DFT results

Mn₂Co₂IrPtAl₂ [No. 115] by r2SCAN (remark: metallic, and in good metals electrons carry most of the heat) => bulk over shear modulus 2.02, longitudinal sound speed 5.46 km/s, transverse sound speed 2.98 km/s, mean sound speed 3.33 km/s, Debye temperature 422 K, minimum lattice thermal conductivity 1.2 W/(m K)
Na3NpSb2Se6 [C2/m] by r2SCAN+rVV10 => electron mass (along b) 0.46 m_e, electron mass (along a) 0.49 m_e, electron mass (normal to the ab plane) 12 m_e
C₅H₄O₂N₄ [No. 2] by r2SCAN+rVV10 => bulk modulus 21 GPa
CsEuI₂Cl [No. 127] by r2SCAN+rVV10 => sizes of spin moments (with spin-orbit coupling, Eu) 6.82 μB
Pb₂ZrTiO₆ [No. 8] by r2SCAN => elastic constant (C44) 72.1 GPa, elastic constant (C55) 62.2 GPa, elastic constant (C66) 10.5 GPa, elastic constant (C15) -6.6 GPa, elastic constant (C25) 8.9 GPa, elastic constant (C35) 24.8 GPa
Fe₃PdPt₂ [No. 74] by r2SCAN => volume 14 Å³/atom
Ni₃Au₂Sn₂ [No. 166] by r2SCAN => formation energy -0.1 eV/atom
Bi₂AlSe₂BrCl₄ [No. 2] by r2SCAN with spin–orbit coupling => valence spin splitting 0.00 meV, valence spin splitting coefficient α 0.00 eV Å, conduction spin splitting 0.00 meV, conduction spin splitting coefficient α 0.00 eV Å
Pt₂SbSe₃ [No. 164] by r2SCAN => mean Bader basin volume (Pt) 19.6 Å³, mean Bader basin volume (Sb) 23.6 Å³, mean Bader basin volume (Se) 22.1 Å³
AgCu₃F₇ [No. 2] by HSE06 => sizes of the largest moments within atomic spheres (Cu) 0.82 μB
ScZnIn [No. 186] by r2SCAN => volume 20 Å³/atom
orthorhombic Al₂W₃O₁₂ by r2SCAN => gap slope with pressure 30.3 meV/GPa, theoretical gap slope with log volume -1.60 eV, hydrostatic bulk modulus 52.8 GPa